First-principles data

Within DFT (r2SCAN), Sc3ZnN [Cmmm] is found to have a reflectance at 450 nm of 47 %, a reflectance at 550 nm of 47 %, a reflectance at 633 nm of 45 % and a reflectance at 650 nm of 44 %. Ca4AgAu3 [I4/mmm] was studied in DFT (r2SCAN), where its stiffness coefficient c11 equals 81.0 GPa, its stiffness coefficient c12 equals 33.7 GPa, its stiffness coefficient c13 equals 40.2 GPa, its stiffness coefficient c33 equals 75.0 GPa, its stiffness coefficient c44 equals 22.0 GPa and its stiffness coefficient c66 equals 17.8 GPa.